the second transition state in the aqueous cleavage of the Si-C bond of Si(OH)3-CH=CH2 (a cluster model of a low-k film, as made or after a plasma) by HF2⁻, 3 further explicit waters, etchant at 1 mol/L, associative path; at this point: Si-C breaks and H transfer
functional: B3LYP-D4/C-PCM
interatomic distance r(Si-C) for the bond to the departing group: 2.216 Å
magnitude of the imaginary wavenumber: 912 cm⁻¹